formula; symmetry; system; theory; remark; result; observed
rock-salt PaN; -; -; revTPSS; -; N(E) within ~0.2 eV of E_F 0.590 states/eV per atom; -
hexagonal Cl1 Li1 N1 Nb1; P-6m2, hexagonal; -; revTPSS; -; N(E) within ~0.2 eV of E_F 0.504 states/eV per atom; -
hexagonal In1 P1; P-6m2, hexagonal; -; DFT-PBE; -; "N(E) within ~0.2 eV of E_F 0.494 states/eV per atom; mean Fermi velocity ⟨v_F⟩ 8.392 10⁵ m/s; G_Hill 21.61 GPa; Hill Young's modulus E_H 58.31 GPa; energy difference ΔE with respect to the R-3m phase 306.9 meV per atom"; In1 P1 (F-43m): shear modulus = 33 GPa, Young's modulus = 89 GPa
gray antimony (Sb); -; +0.75% biaxial strain parallel to (11-20); DFT-PBE; doubtful: the k-mesh, or the interpolation on it, may be too coarse; N(E) within ~0.2 eV of E_F 0.070 states/eV per atom; -